First-principles data

| crystal | case | functional | remark | log10 of the F jump frequency per second via the lowest-barrier path, q = +1, at 100 °C | log10 of the F jump frequency per second via the lowest-barrier path, q = +1, at 250 °C | log10 of the F jump frequency per second via the lowest-barrier path, q = +1, at 400 °C |
|---|---|---|---|---|---|---|
| amorphous InGaZnO<sub>4</sub> (quenching rate = 3 K/ps) with one O atom replaced by F | avg. over sites | r2SCAN + transition-state theory | a learned potential made the glass; not checked against measurements; a lower hop is often missed; one hop doesn't show how mobile it is | -8.3 | -2.1 | 1.4 |